* tetragonal Fe8S7Cl (space group P4mm): r2SCAN rigidity modulus 16 GPa, modulus of elasticity 37 GPa
* orthorhombic Ta3Si (space group Pnma): r2SCAN volume 16.8 A^3/atom
* KInTe2 (space group I4/mcm): r2SCAN+rVV10 rigidity modulus 14 GPa, modulus of elasticity 34 GPa
* tetragonal NaAgFe2S4 (space group I-4): r2SCAN volume 21.7 A^3/atom